| Compound | Symmetry | System | Method | Remark | ²⁹Si isotropic hf coupling (Axx + Ayy + Azz)/3 [MHz] | ²⁹Si anisotropic HFCC A_aniso (A∥ = A_iso + 2A_aniso) [MHz] |
|---|---|---|---|---|---|---|
| Si | - | V(Si)–Se(Si) center, charge 0, spin 1, about C3v symmetry, nucleus: Si with 4 Si at 2.35 to 2.37 Å, 2.37 Å from the atom with the most spin, mean of 6 alike | r²SCAN on HSE06 geometries | the ground state is unsure; the isotropic part lacks core polarization | -11.8 | -2.25 |
| 4H-SiC | P63mc | Cl on C's site next to a vacancy of C, 4H polytype, charge +2, spin 1/2, on the quasi-cubic site of C and the quasi-cubic site of C, about C1 symmetry, nucleus: Si with 4 C at 1.88 to 1.89 Å, 6.25 Å from the atom with the most spin | PBEsol on HSE06 geometries | the isotropic part lacks core polarization | -14.8 | -2.27 |
| β-Si₃N₄ | - | S(N) center, charge -2, spin 1/2, on the N site with 3 Si at a mean 1.74 Å, about C1 symmetry, nucleus: Si with 3 N at 1.79 to 1.80 Å and 1 S at 2.21 Å, with the most spin | DD-PBE0 on HSE06 geometries | this charge is never the stable one; the isotropic part lacks core polarization | -443 | -33.7 |
| quartz (SiO₂) | P3₂21, No. 154 | N(O)–Al(Si) center, charge +1, spin 1/2, about C1 symmetry, nucleus: Si with 3 O at 1.59 to 1.63 Å and 1 N at 1.82 Å, 1.82 Å from the atom with the most spin | PBEsol on HSE06 geometries | the isotropic part lacks core polarization | 15.4 | -1.16 |